DFT results

| Compound | Symmetry | Theory | Voigt–Reuss–Hill shear modulus [GPa] | Hill Young's modulus E$_{H}$ [GPa] | Isotropic Poisson ratio (VRH) | Polycrystalline longitudinal sound velocity [km/s] | Transverse acoustic velocity v$_{T}$ in polycrystalline form [km/s] | Debye temperature derived from elastic moduli [K] |
|---|---|---|---|---|---|---|---|---|
| Cu2ZnSiO4 | C2/m | SevenNet-l3i5 (machine-learned potential) | 53.22 | 142.2 | 0.336 | 6.269 | 3.117 | 471.4 |